Computed values

MnAgO3 in #148 was studied in r²SCAN+U, where its density equals 6.25 g/cm³, its energy above competing phases equals 57 meV/atom and its states at Fermi level equals 0.46 per eV per atom.
Within r²SCAN+rVV10, Lu3Ag3Sn2Se8 in R-3m is found to have a net moment of 0.00 μB/atom.